First-principles data

Calculations on an O vacancy with 2 Al in place of Hf and Zr beside it near the interface of orthorhombic Hf0.5Zr0.5O2(100) on amorphous SiO2 (0.3 Å into the orthorhombic Hf0.5Zr0.5O2 from interface 1) with HISS (remark: one site in one model; the same calculation in HSE06 missed its lab check) yield a Fermi energy, from the orthorhombic Hf0.5Zr0.5O2 VBM, at which charge states +2 and 0 are equally stable of 2.09 eV and a Fermi energy, from the orthorhombic Hf0.5Zr0.5O2 VBM, at which charge states 0 and -2 are equally stable of 5.32 eV.